crystal  space group  functional  calculated smallest direct gap [eV]
hexagonal HgZnSe2  #186  r²SCAN  0.255